Calculated properties

| formula | space group | case | method | calculated lowest direct bandgap [eV] |
|---|---|---|---|---|
| Pb3HgSTe3 | R3m, #160 | - | HSE06 | 1.035 |
| Mg3HgTe4 | P-43m, #215 | - | HSE06 | 1.958 |
| BaMg2P2O8 | R-3, #148 | - | DD-RSH-CAM+SOC | 10.02 |
| zirconium disulfide | P63mc, #186 | +2.4% [0001] uniaxial strain | DD-r²SCANH | 2.663 |